DFT results

Zr6CoCl15 [#229], neutral Cu_i center, 44-atom host supercell / DD-RSH-CAM / net spin magnetic moment per cell 1 Bohr magnetons
In2Ge2O7 [Fd-3m], Na substituting for Ge, 1 in 8 / DFT (PBEsol) / net spin magnetic moment per cell 3 Bohr magnetons / largest atomic spin magnetic moment 0.253 Bohr magnetons
RhPoBr, neutral V_Br center in a sheet, 36-atom host supercell / DFT (r2SCAN) / net spin magnetic moment per cell 1 Bohr magnetons / largest atomic spin magnetic moment 0.117 Bohr magnetons
Sr2AlNbO6 [Fm-3m], Mo substituting for Al, 1 in 4 / PBEsol+SOC / net spin magnetic moment per cell 2.99 Bohr magnetons / largest atomic spin magnetic moment 1.823 Bohr magnetons / maximum on-site orbital magnetic moment (absolute value) 0.050 Bohr magnetons
ordered Ga0.5Al0.5N [#8], neutral V_N center (site 2 of 6), 36-atom host supercell / DFT (PBEsol) (remark: doubtful: the moment doesn't fit the electron count, so bands are partly filled on this k-mesh) / net spin magnetic moment per cell 0.615 Bohr magnetons / largest atomic spin magnetic moment 0.079 Bohr magnetons
ordered In0.375Ga0.5Al0.125P [#6], neutral V_P center (site 2 of 8), 32-atom host supercell / DFT-LDA (remark: doubtful) / net spin magnetic moment per cell 0.461 Bohr magnetons / largest atomic spin magnetic moment 0.041 Bohr magnetons
Ca2Mn2O2SSe [#1], neutral V_O center (site 2 of 2), 32-atom host supercell / r2SCAN+rVV10 / net spin magnetic moment per cell 0.000 Bohr magnetons / largest atomic spin magnetic moment 4.095 Bohr magnetons
alpha-quartz silica [#154], Li_Si center, 16.7% Li doping / r2SCAN+rVV10 / net spin magnetic moment per cell 3 Bohr magnetons / largest atomic spin magnetic moment 0.658 Bohr magnetons
Bi4Ge3O12 (bismuth germanate) [#220], Pd_Ge center, 1 in every 6 substituted / DFT (PBEsol) / net spin magnetic moment per cell 2 Bohr magnetons / largest atomic spin magnetic moment 0.650 Bohr magnetons
Mg3Cd2HgS6 [Cm], neutral Mg vacancy (site 2 of 3), 36-atom cell / DFT-LDA / net spin magnetic moment per cell 0.000 Bohr magnetons / largest atomic spin magnetic moment 0.000 Bohr magnetons
Mg3CdZn4O8 [P3m1], neutral Mg vacancy (site 1 of 3), 48-atom cell / r2SCAN+rVV10 (remark: doubtful: the moment doesn't fit the electron count, so bands are partly filled on this k-mesh) / net spin magnetic moment per cell 1.694 Bohr magnetons / largest atomic spin magnetic moment 0.311 Bohr magnetons
CsHgFCl2 [#11], S_F center, 1 in every 6 substituted / DFT (r2SCAN) / net spin magnetic moment per cell 1 Bohr magnetons / largest atomic spin magnetic moment 0.545 Bohr magnetons
NaLiSiH6 [#149], neutral Na_Si center, 72-atom host supercell / PBEsol+D3(BJ) (remark: doubtful) / net spin magnetic moment per cell 0.334 Bohr magnetons / largest atomic spin magnetic moment 0.025 Bohr magnetons
AgC4N3 (silver tricyanomethanide) [#46], Ge_N center (site 1 of 2), 1 in every 12 substituted / DFT-LDA (remark: doubtful) / net spin magnetic moment per cell 0.338 Bohr magnetons / largest atomic spin magnetic moment 0.056 Bohr magnetons
delafossite AgInO2 [R-3m], Cr substituting for Ag, 14.3% Cr / DFT (PBEsol) (remark: doubtful: the moment doesn't fit the electron count, so bands are partly filled on this k-mesh) / net spin magnetic moment per cell 4.793 Bohr magnetons / largest atomic spin magnetic moment 3.256 Bohr magnetons
LiNbO3-type MgTiO3 [R3c], Sr substituting for Ti, 1 in 8 / AM05 / net spin magnetic moment per cell 1.999 Bohr magnetons / largest atomic spin magnetic moment 0.426 Bohr magnetons
WMo3Se7Te [P3m1], In substituting for W, 1 in 4 / r2SCAN+D3(BJ)-ATM (remark: doubtful) / net spin magnetic moment per cell 0.111 Bohr magnetons / largest atomic spin magnetic moment 0.021 Bohr magnetons
Na2Ga2O2SSe [#6], Pb_Na center (4-fold site), 1 in every 8 substituted / WC / net spin magnetic moment per cell 1 Bohr magnetons / largest atomic spin magnetic moment 0.562 Bohr magnetons
RuPt6Pd [#123], Co_Pd center, 1 in every 4 substituted / DFT (r2SCAN) (remark: doubtful) / net spin magnetic moment per cell 2.995 Bohr magnetons
ordered In0.5Al1.5BP3 [#156], Si_Al center (site 1 of 3), 1 in every 9 substituted / DFT (PBEsol) (remark: doubtful) / net spin magnetic moment per cell 0.204 Bohr magnetons / largest atomic spin magnetic moment 0.010 Bohr magnetons
AgInTe2 [Pna21], Pb substituting for In, 1 in 8 / DFT (r2SCAN) / net spin magnetic moment per cell 0.965 Bohr magnetons / largest atomic spin magnetic moment 0.134 Bohr magnetons
ZnCrAlS4 [#74], Si_Al center, 1 in every 4 substituted / DFT (r2SCAN) (remark: doubtful: the moment doesn't fit the electron count, so bands are partly filled on this k-mesh) / net spin magnetic moment per cell 11.11 Bohr magnetons / largest atomic spin magnetic moment 2.776 Bohr magnetons
wolframite indium tantalate [#13], Lu_Ta center, 1 in every 4 substituted / r2SCAN+rVV10 / net spin magnetic moment per cell 2 Bohr magnetons / largest atomic spin magnetic moment 0.662 Bohr magnetons
Sr2AlO3H [#107], neutral V_Al center, 35-atom host supercell / DFT (r2SCAN) / net spin magnetic moment per cell 3 Bohr magnetons / largest atomic spin magnetic moment 0.657 Bohr magnetons
beta-InSe [P63/mmc], Zr substituting for In, 1 in 16 / r2SCAN+D3(BJ) (remark: doubtful: the moment doesn't fit the electron count, so bands are partly filled on this k-mesh) / net spin magnetic moment per cell 0.778 Bohr magnetons / largest atomic spin magnetic moment 0.341 Bohr magnetons
Zn2GeO4 (zinc germanate) [#141], In_Ge center, 1 in every 4 substituted / DFT (r2SCAN) / net spin magnetic moment per cell 0.999 Bohr magnetons / largest atomic spin magnetic moment 0.113 Bohr magnetons
Rb2SeF4Br2 [#139], neutral V_Br center, 36-atom host supercell / r2SCAN+D3(BJ)-ATM / net spin magnetic moment per cell 1 Bohr magnetons / largest atomic spin magnetic moment 0.272 Bohr magnetons
BaMnPF [#129], neutral P_i center, 32-atom host supercell / hybrid DFT (HSE06) (remark: doubtful) / net spin magnetic moment per cell 28.04 Bohr magnetons
B6P3AsSb2 [#8], Se_Sb center (site 2 of 2), 1 in every 12 substituted / hybrid DFT (HSE06) (remark: doubtful) / net spin magnetic moment per cell 0.500 Bohr magnetons / largest atomic spin magnetic moment 0.130 Bohr magnetons
In6AlPAs6 [#44], neutral V_In center (site 1 of 3), 28-atom host supercell / DFT (PBEsol) (remark: doubtful) / net spin magnetic moment per cell 0.055 Bohr magnetons / largest atomic spin magnetic moment 0.013 Bohr magnetons
RbAg3CdC6N6 [#149], neutral V_C center, 34-atom host supercell / DFT-LDA / net spin magnetic moment per cell 2 Bohr magnetons / largest atomic spin magnetic moment 1.838 Bohr magnetons
monoclinic silver carbonate, Co_C center, 1 in every 6 substituted / DFT (PBEsol) (remark: doubtful: the moment doesn't fit the electron count, so bands are partly filled on this k-mesh) / net spin magnetic moment per cell 3.833 Bohr magnetons / largest atomic spin magnetic moment 2.426 Bohr magnetons